DFT-PBE predicts that Cu3Ni2 (space group C2/m) (-1% biaxial strain in the (001) plane) (remark: doubtful) has a density of states within about 0.2 eV of the Fermi level of 0.753 states/eV per atom.
PW91 predicts that TiSnC2 (space group R-3m) has a density of states within about 0.2 eV of the Fermi level of 0.207 states/eV per atom and a mean Fermi velocity of 5.008 10⁵ m/s.
DFT-PBE predicts that AuCuSn2 (space group P-3m1) (-3.6% uniaxial strain along [0001], other dimensions held) has a density of states within about 0.2 eV of the Fermi level of 0.327 states/eV per atom, a mean Fermi velocity of 11.57 10⁵ m/s, an energy relative to the unstrained cell of 13.98 meV/atom and a uniaxial stress, positive in tension of -6.258 GPa.
In experiments on Au (Fm-3m), the plasma energy is 8.89 eV (Drude fit to optical data). DFT (r2SCAN) gives Au a density of states within about 0.2 eV of the Fermi level of 0.265 states/eV per atom, a mean Fermi velocity of 14.37 10⁵ m/s, a Drude plasma energy (mean over directions) of 9.269 eV and a resistivity times mean free path, ρλ (mean over directions) of 8.337 10⁻¹⁶ Ω m².
DFT (LDA) gives WNbO4 (space group I-4m2) a density of states within about 0.2 eV of the Fermi level of 0.225 states/eV per atom.
DFT-PBE predicts that body-centered cubic Ag has a density of states within about 0.2 eV of the Fermi level of 0.289 states/eV per atom, a mean Fermi velocity of 13.66 10⁵ m/s, an elastic constant C11 of 83.19 GPa, an elastic constant C12 of 92.17 GPa and an elastic constant C44 of 53.04 GPa.
LAK predicts that L12 AlPt3 (on the lattice of Pt3Ga) has a density of states within about 0.2 eV of the Fermi level of 0.711 states/eV per atom and a mean Fermi velocity of 3.821 10⁵ m/s.
DFT-PBE predicts that Ru2SrBaO6 (space group Imm2) (+2.4% biaxial strain in the (001) plane, other dimensions held) has a density of states within about 0.2 eV of the Fermi level of 0.385 states/eV per atom, a spin polarisation near the Fermi level of -50.01 %, a largest spin moment on one atom of 1.369 μB, an energy relative to the unstrained cell of 15.24 meV/atom and a mean in-plane stress, positive in tension of 7.827 GPa.
DFT-PBEsol predicts that Bi2LiNaO6 (space group Cmmm) (on the lattice of NaLiNb2O6) has a density of states within about 0.2 eV of the Fermi level of 0.023 states/eV per atom.
DFT (r2SCAN) gives Ni3Pd3GeSi2 (space group P-6) (at 16 GPa) a density of states within about 0.2 eV of the Fermi level of 0.220 states/eV per atom.
TPSS predicts that rock-salt ZrN (space group Fm-3m) has a density of states within about 0.2 eV of the Fermi level of 0.333 states/eV per atom.
r2SCAN+rVV10 predicts that α-Sn (space group Fd-3m) has a density of states within about 0.2 eV of the Fermi level of 0.027 states/eV per atom.
vdW-DF2 predicts that RuIrO4 (space group Cmmm) (-2.25% biaxial strain in the (100) plane, other dimensions held) has a density of states within about 0.2 eV of the Fermi level of 0.495 states/eV per atom, an energy relative to the unstrained cell of 23.89 meV/atom and a mean in-plane stress, positive in tension of -15.85 GPa.
r2SCAN+rVV10 predicts that In2AsSb (space group R-3m) has a density of states within about 0.2 eV of the Fermi level of 0.516 states/eV per atom and a mean Fermi velocity of 7.781 10⁵ m/s.
WC gives AlCu (space group R-3m) a density of states within about 0.2 eV of the Fermi level of 0.327 states/eV per atom and a mean Fermi velocity of 9.688 10⁵ m/s.
RPBE predicts that Z phase (CrNbN) has a density of states within about 0.2 eV of the Fermi level of 0.395 states/eV per atom.